First-principles data

According to HSE06, aluminum-site gallium (Ga_Al) in iron aluminum germanide FeAlGe (space group #131) (12.5% Ga substitution) has a density of states within about 0.4 eV of the Fermi level of 0.384 states/eV per atom.

At the PBEsol level, the (11-20) facet of Ga3Al2N3P2 (space group #160) (thickness t = 5.1 Å) shows an electron affinity of 4.37 eV.

At the PBEsol level, the titanium iron arsenide Ti2Fe3As2 (space group #160) shows a shear modulus (Hill average) of 108.5 GPa, a Young's modulus (Hill average) of 277.6 GPa, an elastic constant C11 of 363.3 GPa and an elastic constant C12 of 135.4 GPa.

According to HSE06, a free-standing 2D crystal of SbSe2 has a work function of 5.49 eV.

According to HSE06, Lu substituting for Ti in Ti2Rh (space group I4/mmm) (1 in 18) has a density of states within about 0.4 eV of the Fermi level of 0.421 states/eV per atom.

At the PBEsol level, the (11-20) surface of InGa3AsSb3 (space group R3m) (10.8 Å film) shows an ionization energy of 4.62 eV.

According to LDA, Ti3Co3Ge2Si (space group #189) has a density of states within about 0.4 eV of the Fermi level of 0.799 states/eV per atom and a largest spin moment on one atom of 0.000 μB.

According to r2SCAN+D3(BJ)-ATM, the (001) surface of Ti2GeO6 (space group P42/mnm) (8.8 Å film) has a calculated smallest direct gap of 1.996 eV.